Calculated properties

Task: estimate the GGA-PBEsol result for tellurium-alloyed rutile TiO₂ containing 1 Te in place of Ti per 8 formula units (stress-free, space group Cm, the ideal rutile cell's axes a ≤ b, single domain at 0 K and fixed strain) (remark: the same calculation in r2SCAN+rVV10 missed its lab check; functionals disagree over twofold along one direction; functionals disagree on whether it's polar; the cell is polar, so this may be a frozen ferroelectric's response; the gap is narrow, which makes responses unsure; undoped rutile TiO2 comes out much too soft).
Answer: lowest principal static permittivity 188, middle principal static permittivity 199 and highest principal static permittivity 489

Q: What does LDA give for Sc-substituted rutile TiO₂ (8-f.u. supercell, 2 Sc_Ti, 1 oxygen vacancy) (lowest arrangement found, (110) film clamped to the lattice of RuO2, space group Imm2, the ideal rutile cell's axes a ≤ b, single domain at 0 K and fixed strain) (remark: the same calculation in r2SCAN+rVV10 missed its lab check; for one orientation of the dopants; undoped rutile TiO2 comes out much too soft)?
A: The lowest principal static permittivity is 19.2, the middle principal static permittivity is 36.1 and the highest principal static permittivity is 42.9.

Task: estimate the GGA-PBEsol result for Ba-doped, O-deficient anatase TiO₂ (1 Ba_Ti + 1 V_O in 12 f.u.) (minimum-energy configuration among those examined, no residual stress, sp. gr. P1, anatase parent-cell axes (a ≤ b), monodomain at constant strain and 0 K) (remark: the same calculation in r2SCAN+rVV10 missed its lab check; the anatase cell is partly reconstructed).
Answer: lowest principal static permittivity 28.3, middle principal static permittivity 44.0 and highest principal static permittivity 46.4

Task: estimate the r²SCAN+rVV10 with PBEsol's Born charges and ε∞ result for anatase TiO₂:Be,W (1 Be and 1 W at Ti sites, 8-formula-unit cell) (minimum-energy configuration among those examined, no residual stress, sp. gr. P1, anatase parent-cell axes (a ≤ b), monodomain at constant strain and 0 K) (remark: this method missed its lab check; the cell is polar, so this may be a frozen ferroelectric's response).
Answer: lowest principal static permittivity 22.6, middle principal static permittivity 41.5 and highest principal static permittivity 44.0